Ag2CdGeSe3Te in Cm, No. 8, +1.6% (010) biaxial strain; DFT-HSE06; calculated band gap 0.63 eV
Zn3STe2 in P63mc, No. 186; DFT-r2SCAN; calculated band gap 0.84 eV
Sc3YAl2N6 in P-3m1, No. 164; DFT-HSE06; calculated band gap 1.15 eV
IrCoSi2 in Pmn21, No. 31, with the lattice vectors of IrPdSi2; DFT-HSE06; calculated band gap 0.00 eV
Sr2P2O7 in C2/m; TASK; calculated band gap 7.98 eV
In2Ga3As4Bi in I-4m2, No. 119; DFT-PBEsol; calculated band gap 0.00 eV
Cs3As2Cl9 in P-3m1; DD-r²SCANH; calculated band gap 4.41 eV
MgZn2SbAs in C2/m, No. 12; DFT-r2SCAN; calculated band gap 0.00 eV
V4AuSiC2 in P-6m2, No. 187; DFT-HSE06; calculated band gap 0.00 eV
SnPtO4 in I41md, No. 109; DFT-HSE06; calculated band gap 2.67 eV
Sr2ZrSnO6 in C2/m; DD-r²SCANH; calculated band gap 7.00 eV
ZnO in F-43m, No. 216, +3% [001] uniaxial strain; TM; calculated band gap 0.49 eV [observed: unstrained ZnO (zinc blende, F-43m): band gap = 3.27 eV]
SrCaNI in P-3m1, No. 164; DFT-HSE06; calculated band gap 3.06 eV
LiAgMgSiSe3Te in P1, No. 1; DFT-HSE06; calculated band gap 2.20 eV
Ba2AgAuAsP in Cm, No. 8; DFT-PBEsol (remark: doubtful: it relaxed to a cell whose proportions differ from the given one's by over 8%); calculated band gap 0.00 eV
Sn7S3Se4 in R3m; DFT (LDA); calculated band gap 0.00 eV
Hf2RuRh in Fm-3m, No. 225; DFT-PBEsol; calculated band gap 0.00 eV
IrRh in R-3m, No. 166; TPSS; calculated band gap 0.00 eV
Nb4S3Se5 in P3m1, No. 156, -2.4% [1-100] uniaxial strain; DFT (LDA); calculated band gap 0.00 eV
MoBr6 in P-31m, No. 162, at a pressure of 1.5 GPa; DFT (LDA); calculated band gap 0.00 eV
Cs2HgPo2 in C2/m; B1WC; calculated band gap 1.56 eV
SrGe2 in I41/amd, No. 141; HSEsol; calculated band gap 0.00 eV
Cd4S3Se in I4/mmm, No. 139; DFT-HSE06; calculated band gap 0.84 eV
BaFeRhP2 in I-4m2, No. 119, +0.5% [001] uniaxial strain; DFT-r2SCAN; calculated band gap 0.00 eV
K2AsF5 in I4mm, No. 107; DD-PBE0; calculated band gap 9.40 eV
Mg3Cu2Zn in Cmmm, No. 65, with the lattice vectors of Mg3Au2Zn; r²SCAN+SOC; calculated band gap 0.00 eV
TiFeO3 in Amm2, No. 38; HSEsol (remark: doubtful); calculated band gap 1.23 eV
Pb6S5 in C2/m, +2% biaxial strain in the (001) plane, other dimensions held; revTPSS; calculated band gap 0.00 eV
AgGe2SiP4 in Fmm2; DFT-HSE06; calculated band gap 0.00 eV
MgLuY in I4mm, No. 107; DFT-HSE06; calculated band gap 0.00 eV
Cd4MgS4Se in R3m, No. 160, +1.6% (11-20) biaxial strain; DSH; calculated band gap 2.20 eV
SrLaGe4 in I-4m2, No. 119; DFT-HSE06; calculated band gap 0.00 eV